Simulation summary

crystal  symmetry  theory  remark  enthalpy of mixing ΔH_mix from the Cm end members Mo₃S₅Te and Re₃S₅Te [meV per atom]
monoclinic ReMo₂S₅Te  No. 8  r²SCAN+D3(BJ)  doubtful: the cell and its end members may not have kept one structure  9.733